Calculated properties

Within DFT (PBEsol), SrCa2SnO (P4/mmm) is found to have a highest Γ-point phonon frequency of the simulation cell of 380.6 1/cm.

MnS (I-4m2) was studied in DFT-LDA, where its highest Γ-point phonon frequency of the simulation cell equals 344.8 1/cm and its largest atomic spin magnetic moment equals 4.145 Bohr magnetons. In experiments on MnS (α, Fm-3m), the ordered moment is 5 μB (for Mn, low temperature, neutron diffraction).

Within DFT-LDA, Cu3AlGa2S6 (C2/m) is found to have a highest Γ-point phonon frequency of the simulation cell of 461.1 1/cm.

Within hybrid DFT (HSE06), Ca6SeS5 (C2/m) is found to have a highest Γ-point phonon frequency of the simulation cell of 275.2 1/cm.

Pb3SSe2 (C2/m) was studied in hybrid DFT (HSE06), where its highest Γ-point phonon frequency of the simulation cell equals 203.6 1/cm.

Within DFT (PBEsol), MnZn3Te4 (P-42m) ((110) biaxial strain, ε = -0.8%) is found to have a highest Γ-point phonon frequency of the simulation cell of 213.3 1/cm, a largest atomic spin magnetic moment of 4.183 Bohr magnetons, a ΔE vs. the undeformed cell of 0.945 meV per atom and a mean in-plane stress (negative in compression) of -0.668 GPa.

Within DFT (PBEsol), Si4SnGe3 (P1) is found to have a highest Γ-point phonon frequency of the simulation cell of 482.7 1/cm and a mixing energy relative to SiGe and SiSn in the C2/c structure of 14.75 meV per atom.

Within rVV10, ZrSSe (P3m1) is found to have a highest Γ-point phonon frequency of the simulation cell of 295.5 1/cm.